Calculated properties

When an N atom (in C6H17N2OZr; bonded to 2 C and Zr, and to Zr of the surface) of the adsorbed product of the step O-Zr(NEtMe)3* + H2O → O-Zr(NEtMe)2(OH)* + HNEtMe (earlier: Zr(NEtMe)4 binds at O-H and loses NEtMe as HNEtMe) on hydroxylated (-111) face of monoclinic-phase ZrO2 bearing 4.5 bridging OH groups per square nanometer (adsorbate coverage of 0.75 per nm²) is calculated with HSE06 ΔSCF on r2SCAN+rVV10 geometries (remark: its lab check passed, but had no case like this; the product may have lower forms), the N 1s BE (vs. E_vac of the adsorbate-free surface, one-point calibration to experiment) is 402.82 eV.
We ran r2SCAN ΔSCF on r2SCAN+rVV10 geometries on an N atom (bonded to 2 C and Zr, and to In of the surface) of intact adsorbed Zr(NMe2)4 on bare a-InGaZnO4 (adsorbate coverage of 0.86 per nm²) (remark: its lab check passed, but had no case like this; one small patch, and a learned potential made the glass; partly dissociated, with a bond stretched by over 18%) and found that its N 1s BE (vs. E_vac of the adsorbate-free surface, one-point calibration to experiment) is 403.82 eV.
We ran HSE06 ΔSCF on r2SCAN+rVV10 geometries on a surface N atom (bonded to 2 H and Si, and to Si of the adsorbate; donating an H bond to N; level with the adsorbate-free surface's top heavy atom) beside intact adsorbed SiF2 on β-Si3N4(0001) with 6.0 NH2 and 6.0 NH per nm² (coverage 0.67 per nm²) (remark: its lab check passed, but had no case like this; at best metastable, as a reacted form is lower) and found that its N 1s BE (vs. E_vac of the adsorbate-free surface, one-point calibration to experiment) is 403.04 eV and its nitrogen 1s core-electron binding energy shift (ΔCEBE) from the same level in the substrate is 2.60 eV.
We ran r2SCAN ΔSCF on r2SCAN+rVV10 geometries on an N atom (bonded to 2 C and Si, and to Si of the surface) of intact adsorbed SiH(NMe2)3 on pristine (010) facet of Pnma NiSi (smallest lattice constant b) (adsorbate coverage of 0.89 per nm²) (remark: its lab check passed, but had no case like this; the thin slab distorts; the surface is metastable, as it has a lower form; at best metastable, as a reacted form is lower) and found that its binding energy E_b of the nitrogen 1s level with respect to the Fermi energy after calibration to one experimental line is 399.81 eV.
We ran HSE06 ΔSCF on r2SCAN+rVV10 geometries on an N atom (bonded to C and W) of intact adsorbed W(NtBu)2(NMe2)2 on bare α-Al2O3(0001) (coverage 0.73 per nm²) (remark: its lab check passed, but had no case like this; less sure, as electrons probably drifted into a level that the hole pulls down) and found that its N 1s BE (vs. E_vac of the adsorbate-free surface, one-point calibration to experiment) is 403.59 eV.
We ran PBEsol ΔSCF on r2SCAN+rVV10 geometries on an N atom (in C8H24N4Ta; bonded to 2 C and Ta; N-C 1.44 Å, N-Ta 2.06 Å) of reacted Ta(NMe2)5 (split into C8H24N4Ta (on Rh) and C2H6N (on Rh)) on adsorbate-free Rh(111) (adsorbate coverage of 1.01 per nm²) (remark: its lab check passed, but had no case like this; other products may be lower; the hole is probably overscreened in this small cell; a charge-transfer final state, so the main line may lie higher) and found that its binding energy E_b of the nitrogen 1s level with respect to the Fermi energy after calibration to one experimental line is 398.08 eV.
When an N atom (bonded to 2 C and Si, and to Ti of the surface) of intact adsorbed SiMe3(NMe2) on clean TiN(100) surface (adsorbate coverage of 0.86 per nm²) is calculated with PBEsol ΔSCF on r2SCAN+rVV10 geometries (remark: its lab check passed, but had no case like this; the hole is probably overscreened in this small cell), the binding energy E_b of the nitrogen 1s level with respect to the Fermi energy after calibration to one experimental line is 400.54 eV and the nitrogen 1s core-electron binding energy shift (ΔCEBE) from the same level in the substrate is 3.11 eV.
We ran PBEsol ΔSCF on r2SCAN+rVV10 geometries on an N atom (in C8H23HfN4; bonded to 2 C and Hf) of reacted Hf(NMe2)4 (split into C8H23HfN4 (on W) and H (on W)) on bare W(110) (coverage 0.88 per nm²) (remark: its lab check passed, but had no case like this; other products may be lower; the hole is probably overscreened in this small cell; a charge-transfer final state, so the main line may lie higher) and found that its binding energy E_b of the nitrogen 1s level with respect to the Fermi energy after calibration to one experimental line is 398.31 eV.
When the mean line of the regular N atoms inside the Al0.5Ga0.5N in a stack of pseudomorphic Al0.5Ga0.5N on GaN(0001) is calculated with PBEsol ΔSCF on HSE06 geometries (remark: one small model of the interface; the alloy is an ordered stand-in; includes this model's interface dipole), the N 1s BE referenced to the GaN VBM (calibrated to a single experimental peak) is 396.04 eV.
When an N atom (in C10H28N5Ta; bonded to H, 2 C and Ta) of reacted Ta(NMe2)5 (split into C10H28N5Ta (on Ir and O) and 2 × H (on Ir)) on (2×2)-O_fcc/Ir(111) at θ_O = 0.25 (adsorbate coverage of 0.98 per nm²) is calculated with r2SCAN ΔSCF on r2SCAN+rVV10 geometries (remark: its lab check passed, but had no case like this; other products may be lower), the binding energy E_b of the nitrogen 1s level with respect to the Fermi energy after calibration to one experimental line is 399.39 eV.
We ran r2SCAN ΔSCF on r2SCAN+rVV10 geometries on an N atom (in C6H16HfN2; bonded to 2 C and Hf; one of 2 alike) of the adsorbed product of the step O-H* + O-Hf(NEtMe)3* → (O)2Hf(NEtMe)2* + HNEtMe (earlier: Hf(NEtMe)4 binds at O-H and loses NEtMe as HNEtMe) on am-SiO2 with a surface OH concentration of 4.1 per nm² (adsorbate coverage of 0.69 per nm²) (remark: its lab check passed, but had no case like this; one small patch, and a learned potential made the glass; the surface is metastable, as it has a lower form; the product may have lower forms) and found that its N 1s BE (vs. E_vac of the adsorbate-free surface, one-point calibration to experiment) is 403.24 eV.
When an N atom (bonded to 3 C, and to Si of the surface) of intact adsorbed NMe3 on bare Si(100), with buckled dimers (p(2×2)) (coverage 0.85 per nm²) is calculated with r2SCAN ΔSCF on r2SCAN+rVV10 geometries, the N 1s BE (vs. E_vac of the adsorbate-free surface, one-point calibration to experiment) is 406.35 eV.
When an N atom (bonded to H and 2 C; donating an H bond to O) of gaseous 4-methylamino-3-penten-2-one (Hacnac) (molecule in vacuo) is calculated with PBEsol ΔSCF on r2SCAN+rVV10 geometries, the N 1s binding energy (referenced to the vacuum level, calibrated to one measured line) is 405.11 eV and the N 1s core-level shift with respect to N bound to 3 H atoms in gaseous NH3 is -0.41 eV.
We ran LAK ΔSCF on r2SCAN geometries on an N atom (bonded to 6 Ta at 2.15 to 2.28 Å; 4.4 Å into the electrode from the electrode's outer plane) in a stack of sandwich of non-crystalline HfO2 between TaN(001) slabs (oxygen content raised by 4.8 atoms per nm²) (remark: atoms' shifts narrowly missed their lab check; one small model of the interface; the stack has a lower, rebuilt form) and found that its binding energy of the nitrogen 1s core level from the Fermi energy, calibrated using one experimental line is 397.93 eV and its shift in N 1s binding energy from its average over the electrode's interior nitrogen atoms is -0.04 eV.
When an N atom (in C2H6N; bonded to 2 C, and to Al of the surface) of the adsorbed product of the step SiMe3(NMe2) → SiMe3* + NMe2* on clean AlN(10-10) surface (adsorbate coverage of 1.08 per nm²) is calculated with PBEsol ΔSCF on r2SCAN+rVV10 geometries (remark: its lab check passed, but had no case like this; the product may have lower forms), the N 1s BE (vs. E_vac of the adsorbate-free surface, one-point calibration to experiment) is 402.37 eV and the nitrogen 1s core-electron binding energy shift (ΔCEBE) from the same level in the substrate is 1.02 eV.
We ran r2SCAN ΔSCF on r2SCAN+rVV10 geometries on an N atom (in C8H24N4Ta; bonded to 2 C and Ta, and to Ru of the surface; one of 2 alike) of reacted Ta(NMe2)5 (split into C8H24N4Ta (on Al and Ru), C2H5N (on Al and Ru) and H (on Ru)) on clean RuAl(110) surface (adsorbate coverage of 1.00 per nm²) (remark: its lab check passed, but had no case like this; other products may be lower) and found that its binding energy E_b of the nitrogen 1s level with respect to the Fermi energy after calibration to one experimental line is 398.50 eV.
When an N atom (bonded to 2 C and Hf) of intact adsorbed HfCp(NMe2)3 on bare monoclinic HfO2(-111) (coverage 0.76 per nm²) is calculated with PBEsol ΔSCF on r2SCAN+rVV10 geometries (remark: its lab check passed, but had no case like this), the N 1s BE (vs. E_vac of the adsorbate-free surface, one-point calibration to experiment) is 402.65 eV.
When an N atom (bonded to N and C, and to 2 Mo of the surface) of intact adsorbed benzotriazole on Mo(110) surface with a 1/2 ML (2×1) oxygen overlayer in threefold sites (adsorbate coverage of 0.89 per nm²) is calculated with r2SCAN ΔSCF on r2SCAN+rVV10 geometries (remark: its lab check passed, but had no case like this), the binding energy E_b of the nitrogen 1s level with respect to the Fermi energy after calibration to one experimental line is 399.63 eV.
We ran r2SCAN ΔSCF on r2SCAN+rVV10 geometries on an N atom (in C2H6N; bonded to 2 C, and to 2 Ru of the surface) of the adsorbed product of the step Ti(NMe2)4 → Ti(NMe2)3* + NMe2* on Ru(0001), with a quarter layer of O in hcp hollows (2×2) (coverage 0.99 per nm²) (remark: its lab check passed, but had no case like this; the product may have lower forms) and found that its binding energy E_b of the nitrogen 1s level with respect to the Fermi energy after calibration to one experimental line is 398.64 eV.
When an N atom (bonded to 6 Ti at 2.07 to 2.36 Å; 2.2 Å into the electrode from the electrode's outer plane) in a stack of sandwich of non-crystalline Ta2O5 between TiN(001) slabs (oxygen content raised by 5.2 atoms per nm²) is calculated with PBEsol ΔSCF on r2SCAN geometries (remark: atoms' shifts narrowly missed their lab check; one small model of the interface), the binding energy of the nitrogen 1s core level from the Fermi energy, calibrated using one experimental line is 397.18 eV, the shift in N 1s binding energy from its average over the electrode's interior nitrogen atoms is -0.29 eV, the initial-state contribution to the N 1s core-level shift relative to the mean line inside the electrode is -0.23 eV and the final-state relaxation contribution to the N 1s binding-energy shift with respect to the average line inside the electrode is -0.06 eV.
We ran RPBE ΔSCF on r2SCAN+rVV10 geometries on an N atom (bonded to 2 C and Sb; one of 3 alike) of gaseous tris(dimethylamido)antimony (Sb(NMe2)3) (isolated molecule) (remark: its lab check passed, but lacked some of these elements) and found that its N 1s binding energy (referenced to the vacuum level, calibrated to one measured line) is 403.24 eV and its N 1s core-level shift with respect to N bound to 3 H atoms in gaseous NH3 is -2.28 eV.